Computed values

crystal & space group & case & method & result \\
\hline
monoclinic Sn$_3$Ga$_4$Co$_6$Ge & #5 & - & PET-OMat-S (machine-learned potential) & formation energy -0.1 eV/atom \\
rutile GeO2 & P42/mnm & Zn substituting for Ge, 1 in 16 & DFT (r2SCAN) & energy of substitution 4.8 eV \\
BaGaGeH & P3m1 & - & hybrid DFT (HSE06) & atomic volume 21 Å^3/atom \\
orthorhombic CaN$_6$ & #70 & Se$_\text{N}$ (3-fold site), 2.08% Se substitution & DFT (LDA) & total spin magnetic moment of the cell 1 Bohr magnetons; highest spin moment of any atom 0.454 Bohr magnetons \\
tetragonal AlNi$_5$As & #123 & V$_\text{Ni}$[0] (10-fold site), 28-atom supercell, elemental reference states & DFT (PBEsol) & E$_f$ 1.3 eV \\
tetragonal ordered Mg$_{0.5}$Zn$_{0.5}$Pd & #123 & - & DFT (PBEsol) & lowest zone-centre optic mode frequency (negative when imaginary) 108.8 1/cm \\
monoclinic CrTl$_2$AgCl$_6$ & #12 & In$_\text{Tl}$, substitution level 1/8 & GW (G0W0@r²SCAN) & calculated max. energy gap near E$_F$ 3.308 eV; calculated E$_{LUMO}$ − E$_{HOMO}$ 3.308 eV \\
Sn$_2$HfS$_2$Se$_4$ & - & V$_\text{Se}$[0] (next to 2 Hf and 1 Sn) in a sheet, calculated in a cell of 27 atoms & DFT (LDA) & VBM depth below vacuum 6.1 eV \\